tetragonal Ta3B2 (No. 127), Ca replacing Ta (12-fold site), sublattice concentration 1/18 by r²SCAN → density of states within about 0.4 eV of the Fermi level 0.332 states/eV per atom
tetragonal TaTiHf2N (No. 123), neutral Hf-on-Ta antisite, periodic cell with 30 atoms by vdW-DF → density of states within about 0.4 eV of the Fermi level 0.772 states/eV per atom
orthorhombic Cu3Co5 (No. 42), neutral Co-on-Cu antisite (site 2 of 2), periodic cell with 32 atoms by PBEsol → density of states within about 0.4 eV of the Fermi level 1.039 states/eV per atom, spin polarisation near the Fermi level -64.83 %, net spin moment of the cell 33.54 μB, largest spin moment on one atom 1.657 μB
D022 NbPd3 (I4/mmm), Cd substituting for Nb, 1 in 9 by rev-vdW-DF2 → density of states within about 0.4 eV of the Fermi level 0.531 states/eV per atom
CsCl-type InRh (No. 221), Ni replacing Rh, 12.5% Ni substitution by mTASK → density of states within about 0.4 eV of the Fermi level 0.475 states/eV per atom
tetragonal Pt2FeTi (No. 123) by optB88-vdW (remark: doubtful) → density of states within about 0.4 eV of the Fermi level 0.569 states/eV per atom, spin polarisation near the Fermi level -77.42 %, largest spin moment on one atom 2.369 μB
La2Ag3Ni (Pmm2) by OFR2 → density of states within about 0.4 eV of the Fermi level 0.718 states/eV per atom
monoclinic Y3MgO (No. 12), C replacing O, sublattice concentration 1/7 by PBEsol → density of states within about 0.4 eV of the Fermi level 0.785 states/eV per atom
monoclinic Al5In3P6Sb2 (No. 8) by PBEsol → density of states within about 0.4 eV of the Fermi level 0.099 states/eV per atom
CaLa2Pd3 (P4/mmm), Y substituting for La, 1 in 8 by HISS → density of states within about 0.4 eV of the Fermi level 0.486 states/eV per atom
tetragonal GaRhV2 (No. 139), Zn replacing Ga, sublattice concentration 1/8 by HSE12s → density of states within about 0.4 eV of the Fermi level 0.382 states/eV per atom
ZrTiSe4 (P2/m), Ta substituting for Zr, 1 in 4 by vdW-DF-cx → density of states within about 0.4 eV of the Fermi level 0.396 states/eV per atom
beta1-AlCu3 by HSE06 → density of states within about 0.4 eV of the Fermi level 0.219 states/eV per atom
monoclinic Ag3AuCu (No. 15) by GAM (remark: doubtful: the k-mesh, or the interpolation on it, may be too coarse) → density of states within about 0.4 eV of the Fermi level 0.263 states/eV per atom
monoclinic GaZr4Ge7 (No. 5), Zn replacing Ga, sublattice concentration 1/4 by HSE12 → density of states within about 0.4 eV of the Fermi level 0.187 states/eV per atom
La2Ir2Pt2P3 (I-4m2), neutral Pt vacancy, 36-atom cell by PBEsol (remark: doubtful: it relaxed to a cell whose proportions differ from the given one's by over 8%) → density of states within about 0.4 eV of the Fermi level 0.357 states/eV per atom